DFT results

CuAg₂Sn (No. 12)
functional: GGA-PBEsol
V/N: 16.8 Å³/atom

Pb₃MgPtTe₅ (No. 160)
functional: GGA-PBEsol
wavenumber of the lowest-lying optical phonon at the Brillouin zone centre (negative if imaginary): 31.20 cm^-1

KLiPdCl₆ (No. 149), -2.4% biaxial strain in the (11-20) plane
functional: r²SCAN
εs: 5.8

Lu₄N₂O₃ (No. 12)
functional: MACE-MPA-0 (machine-learned potential)
Voigt–Reuss–Hill shear modulus: 68.29 GPa
modulus of elasticity (Hill average): 176.0 GPa
ν (Hill average): 0.289
longitudinal wave speed cL in a polycrystal: 4.815 km s⁻¹
aggregate shear-wave velocity VS: 2.624 km s⁻¹
elastic Debye temperature θD: 357.9 K

Ba₂V₃O₉ (No. 4)
functional: PBEsol+U
magnetic moment per atom: 0.07 μB/atom

B2 FeV, -1% biaxial strain in the (001) plane
functional: PET-OMat-S (machine-learned potential)
wavenumber of the lowest-lying optical phonon at the Brillouin zone centre (negative if imaginary): 206.4 cm^-1

Zn₂InSb₂ (No. 164)
functional: GGA-PBEsol
Voigt–Reuss–Hill shear modulus: 10.07 GPa
modulus of elasticity (Hill average): 28.28 GPa
ν (Hill average): 0.404

TaRuNiCu (No. 47), -1.6% biaxial strain in the (001) plane
functional: HISS
calculated bandgap energy: 0.00 eV

ScIn₂AlN₄ (No. 65)
functional: GGA-PBEsol
Voigt–Reuss–Hill shear modulus: 118.0 GPa
modulus of elasticity (Hill average): 296.3 GPa
ν (Hill average): 0.255
longitudinal wave speed cL in a polycrystal: 7.382 km s⁻¹
aggregate shear-wave velocity VS: 4.231 km s⁻¹

MgCrCl₆ (No. 148)
functional: r²SCAN
V/N: 21.4 Å³/atom

ordered Sc₀.₅Al₀.₅N (No. 26)
functional: GGA-PBEsol
formation enthalpy: -1.60 eV atom⁻¹

In₃GaAl₂N₆ (No. 156), +1.2% biaxial strain in the (0001) plane
functional: r²SCAN
strain energy: 3.705 meV atom⁻¹
average in-plane stress (σxx + σyy)/2 (tensile > 0): 3.706 GPa